- InGa4AsSb4 [Cm], neutral Ga vacancy (site 2 of 4), 30-atom cell: HSE06 (remark: doubtful) total spin magnetic moment of the cell 0.500 μ_B, largest on-site spin moment 0.084 μ_B
- SrNb2V2O11 [Cm], substitutional Zr impurity at the vanadium site (Zr_V) (site 1 of 2), substitution level 1/4: r2SCAN+D3(BJ) total spin magnetic moment of the cell 1 μ_B, largest on-site spin moment 0.365 μ_B
- SrMg2WN4 [Pmn2_1], neutral Mg vacancy defect (VMg), 32 atoms/cell: MS0 total spin magnetic moment of the cell 2 μ_B, largest on-site spin moment 0.359 μ_B
- BaCoS2O8 [R-3], neutral Ba vacancy defect (VBa), 48 atoms/cell: r2SCAN+rVV10 total spin magnetic moment of the cell 14 μ_B, largest on-site spin moment 2.929 μ_B